Compound & System & Method & ΔE$_f$ [eV] \\
\hline
MnYb$_2$S$_4$ thiospinel & $\mathrm{V_{Yb}}^{0}$, 28-atom cell, from the pure elements & PET-OMat-S (machine-learned potential) & 7.9 \\